DFT results

formula & theory & minimum bond length from adsorbed-species nitrogen to surface tantalum [Å] & nitrogen–nitrogen bond length in the adsorbate [Å] & d_max(N-H) within the adsorbate [Å] \\
\hline
NH2N/ε-TaN(10-11) (N-terminated surface) & rev-vdW-DF2 & 2.07 & 1.44 & 1.03 \\